Simulation summary

## YbLuBeSi2 (Cmmm)
r2SCAN meta-GGA results
ρ<sub>calc</sub>: 7.50 g/cm^3
atomisation energy per atom: 4.38 eV/atom
DOS at the Fermi level: 0.739 per eV per atom

## SrV2F6 (Fddd)
r2SCAN meta-GGA results
ρ<sub>calc</sub>: 3.80 g/cm^3
decomposition energy (negative if stable): 33 meV/atom
atomisation energy per atom: 5.23 eV/atom

## CsBH<sub>4</sub>S<sub>4</sub> (Cc)
r2SCAN meta-GGA results
ρ<sub>calc</sub>: 1.98 g/cm^3
atomisation energy per atom: 3.34 eV/atom

## smithsonite (zinc carbonate)
r2SCAN meta-GGA results
ρ<sub>calc</sub>: 4.46 g/cm^3
decomposition energy (negative if stable): -101 meV/atom
atomisation energy per atom: 5.10 eV/atom
measured: density = 4.398 g/cm³ (rhombohedral)

## Ir<sub>3</sub>Se<sub>8</sub> (R-3)
r2SCAN meta-GGA results
ρ<sub>calc</sub>: 9.22 g/cm^3
decomposition energy (negative if stable): -14 meV/atom
atomisation energy per atom: 4.14 eV/atom
DOS at the Fermi level: 0.38 per eV per atom

## RbVTe<sub>2</sub> (P-3m1)
DFT (PBE) results
ρ<sub>calc</sub>: 5.15 g/cm^3
decomposition energy (negative if stable): 37 meV/atom
atomisation energy per atom: 3.30 eV/atom
DOS at the Fermi level: 1.17 per eV per atom

## Na<sub>12</sub>O<sub>5</sub>Cl<sub>2</sub> (I4/mmm)
r2SCAN+rVV10 results
ρ<sub>calc</sub>: 2.32 g/cm^3
decomposition energy (negative if stable): 111 meV/atom
atomisation energy per atom: 3.04 eV/atom

## TcO(SeO<sub>3</sub>) (C2/m), treated as non-magnetic
r2SCAN+rVV10 results
ρ<sub>calc</sub>: 5.58 g/cm^3
atomisation energy per atom: 4.61 eV/atom
DOS at the Fermi level: 0.237 per eV per atom

## cesium metavanadate (Pbcm)
r2SCAN meta-GGA results
ρ<sub>calc</sub>: 3.97 g/cm^3
decomposition energy (negative if stable): -24 meV/atom
atomisation energy per atom: 5.33 eV/atom

## CoNiSi (Pnma)
r2SCAN meta-GGA results
ρ<sub>calc</sub>: 7.58 g/cm^3
decomposition energy (negative if stable): 6 meV/atom
atomisation energy per atom: 5.10 eV/atom
DOS at the Fermi level: 0.53 per eV per atom

## KCoIO<sub>6</sub> (Ama2)
r2SCAN+U results
ρ<sub>calc</sub>: 4.10 g/cm^3
decomposition energy (negative if stable): 18 meV/atom

## KScSe<sub>2</sub> (R-3m)
DFT (PBE) results
ρ<sub>calc</sub>: 3.79 g/cm^3
atomisation energy per atom: 4.18 eV/atom

## manganese uranate (Imma)
r2SCAN+U results
ρ<sub>calc</sub>: 7.59 g/cm^3
decomposition energy (negative if stable): -19 meV/atom
measured: density = 7.57 g/cm³ (X-ray density)

## Ti<sub>3</sub>C<sub>2</sub>O<sub>2</sub> (P-3m1)
r2SCAN+rVV10 results
ρ<sub>calc</sub>: 4.45 g/cm^3
atomisation energy per atom: 7.04 eV/atom
DOS at the Fermi level: 0.10 per eV per atom

## germanium nitride (C2/m)
r2SCAN meta-GGA results
ρ<sub>calc</sub>: 6.15 g/cm^3
decomposition energy (negative if stable): 192 meV/atom
atomisation energy per atom: 4.37 eV/atom
measured: Ge3N4 (hexagonal): density = 5.25 g/cm³ (powder, 298 K)

## Tl<sub>2</sub>ZnSe<sub>2</sub> (C2/m), treated as non-magnetic
r2SCAN+rVV10 results
ρ<sub>calc</sub>: 7.49 g/cm^3
atomisation energy per atom: 2.90 eV/atom